rhombohedral HfVCSi (R3m, no. 160) / PBEsol / ΔEf: -0.6 eV per atom
ZrTiN2 (P-6m2) / PET-MAD-S 1.6 (machine-learned potential) / ΔEf: -1.9 eV per atom
hexagonal MoSbI (P-6m2, no. 187) / rev-vdW-DF2 / ΔEf: 0.2 eV per atom
trigonal lithium tetraiodoindate (P-3m1, no. 164) / MACE-MPA-0 (machine-learned potential) (remark: doubtful: it includes the strain energy of another functional's geometry) / ΔEf: -0.7 eV per atom